Simulation summary

| formula | symmetry | case | theory | result |
|---|---|---|---|---|
| Ti5Se4 | I4/m | - | DFT (r2SCAN) | average volume per atom 18.2 Å³ per atom |
| WMoSe3Te | P3m1 | +2% biaxial strain in the (0001) plane | PBE+D3(BJ) | relative change in the (0001) interplanar spacing -0.824 % |